First-principles data

Q: What does r2SCAN+U give for Zn2CuCs3F9 (C2/m)?
A: The average Cs Bader charge is 0.92 e, the average Cu Bader charge is 1.43 e, the average Zn Bader charge is 1.50 e and the average F Bader charge is -0.80 e.

Q: What does r2SCAN give for Ga2ZnMg8 (C2/m)?
A: The average atomic basin volume of magnesium from Bader analysis is 9.0 Å³, the average atomic basin volume of zinc from Bader analysis is 50.1 Å³ and the average atomic basin volume of gallium from Bader analysis is 50.0 Å³.